Calculated properties

Within transition-state theory on ωB97M-V//r2SCAN+rVV10, the reaction [CH3O3S]* + HfCp(NMe2)3 → NMe2* + [CH3O3S]Hf(C5H5)(NMe2)2* (HfCp(NMe2)3 = (cyclopentadienyl)tris(dimethylamido)hafnium) at a full inhibitor layer of methanesulfonic acid (bound by MeSO3H + OH* → CH3SO3* + H2O; 4.2 per nm²) on amorphous HfO2 with 6.7 OH per nm² (1.19 nm² cell, gas at 10 Pa) (remark: not checked against measurements; from a constrained structure, not a true saddle; in the adsorbed product the ligand only bridges to the surface; one patch of a glass that a learned potential made; other bonds change too; with estimated vibrations) is found to have a log10 of the rate constant of the reverse reaction in s⁻¹ at 250 °C of -2.8. The reaction O-H* + Mo(PhEt)2 → O-Mo(PhEt)(PhEt·H)* (Mo(PhEt)2 = bis(ethylbenzene)molybdenum) at a full inhibitor layer of bis(dimethylamino)dimethylsilane (bound by SiMe2(NMe2)2 + H* → SiC4H12N* + C2H7N; 1.8 per nm²), less one molecule per cell, on amorphous Al2O3 surface with an OH density of 7.2 nm⁻² (1.11 nm² cell, gas at 10 Pa) was studied in transition-state theory on optB88-vdW//r2SCAN+rVV10 (remark: not checked against measurements; an unconfirmed saddle; one patch of a glass that a learned potential made; the slab has a lower form; with estimated vibrations), where its log10 of the rate constant of the reverse reaction in s⁻¹ at 250 °C equals 9.5. Within transition-state theory on rev-vdW-DF2//r2SCAN+rVV10, the reaction Mo(NtBu)2(NMe2)2 → Mo(NtBu)2(NMe2)* + NMe2* (Mo(NtBu)2(NMe2)2 = bis(tert-butylimido)bis(dimethylamido)molybdenum) at a full inhibitor layer of 3-hexyne (bound by hexyne → C6H9* + ½ H2; 3.4 per nm²) on W(110) (clean surface) (1.48 nm² cell, gas at 10 Pa) (remark: not checked against measurements; a higher saddle may lie on the way; a product has no bond to the surface, and might desorb; with estimated vibrations) is found to have a log10 of the rate constant of the reverse reaction in s⁻¹ at 250 °C of 5.2. The reaction Hf(NMe2)4 → C8H23HfN4* + H* (by C-H scission; Hf(NMe2)4 = tetrakis(dimethylamido)hafnium) at a full inhibitor layer of 1,3-dimethylimidazol-2-ylidene (bound by IMe → C5H7N2* + ½ H2; 3.4 per nm²), less one molecule per cell, on Cu(111) (clean surface) (1.48 nm² cell, gas at 10 Pa) was studied in transition-state theory on r2SCAN+rVV10 (remark: not checked against measurements; a product has no bond to the surface, and might desorb; from a constrained structure, not a true saddle; its electronic state is in doubt; the inhibitors move aside, over an unknown barrier; with estimated vibrations), where its log10 of the rate constant of the reverse reaction in s⁻¹ at 250 °C equals 11.1. Within transition-state theory on optB88-vdW//r2SCAN+rVV10, the reaction MoCl5 → MoCl5* (between the inhibitors) at a full inhibitor layer of 1-octanethiol (bound by OctSH → C8H17S* + ½ H2; 5.9 per nm²), less one molecule per cell, on Mo(110) (clean surface) (1.54 nm² cell, gas at 10 Pa) (remark: not checked against measurements; each molecule is taken to wait as the bound ion; from a constrained structure, not a true saddle; its electronic state is in doubt; the inhibitors move aside, over an unknown barrier; the reference layer relaxed to a lower form; the top may be a constrained point on the way into the layer; with estimated vibrations) is found to have a log10 of the rate constant of the reverse reaction in s⁻¹ at 400 °C of -14.2. Within transition-state theory on optB88-vdW//r2SCAN+rVV10, the reaction Ru(EtCp)(dmpd) → C14H19Ru* + H* (by C-H scission; Ru(EtCp)(dmpd) = (2,4-dimethylpentadienyl)(ethylcyclopentadienyl)ruthenium) at a full inhibitor layer of trimethoxy(propyl)silane (bound by Si(nPr)(OMe)3 → SiC6H15O3* + ½ H2; 1.9 per nm²) on Ru(0001) (clean surface) (1.57 nm² cell, gas at 10 Pa) (remark: not checked against measurements; a product has no bond to the surface, and might desorb; an unconfirmed saddle; with estimated vibrations) is found to have a log10 of the rate constant of the reverse reaction in s⁻¹ at 250 °C of 7.9. The reaction C3H9Si* + H2 → C3H10Si + H* at a full inhibitor layer of chlorotrimethylsilane (bound by SiMe3Cl → SiC3H9* + Cl*; 2.2 per nm²) on clean TiN (100) facet (1.78 nm² cell, gas at 10 Pa) was studied in transition-state theory on rev-vdW-DF2//r2SCAN+rVV10 (remark: r2SCAN+rVV10 missed its lab check on layers' densities and losses), where its log10 of the rate constant of the reverse reaction in s⁻¹ at 250 °C equals 5.1, its Ea,des of the gaseous product at 250 °C (Arrhenius) equals 0.69 eV, its log10 k_des (k_des in s⁻¹) for the gaseous product at 250 °C equals 10.4 and its log10 of the reaction probability per surface collision at 250 °C equals -9.3. The reaction N-H* + Ru(EtCp)2 → N-Ru(EtCp)* + EtCpH (Ru(EtCp)2 = bis(ethylcyclopentadienyl)ruthenium) at a full inhibitor layer of 2,2,6,6-tetramethyl-3,5-heptanedione (enol) (bound by Hthd + NH2* → C11H19O2* + NH3; 1.7 per nm²), less one molecule per cell, on amorphous Si3N4 with 4.3 NH2 and 4.3 NH per nm² (1.16 nm² cell, gas at 10 Pa) was studied in transition-state theory on HSE06-D3(BJ)//r2SCAN+rVV10 (remark: not checked against measurements; its edge-sharing tetrahedra may be unusually reactive; one patch of a glass that a learned potential made; the reference layer relaxed to a lower form; the slab has a lower form; with estimated vibrations), where its log10 of the rate constant of the reverse reaction in s⁻¹ at 250 °C equals 7.7, its Ea,des of the gaseous product at 250 °C (Arrhenius) equals 1.49 eV and its log10 k_des (k_des in s⁻¹) for the gaseous product at 250 °C equals 4.1.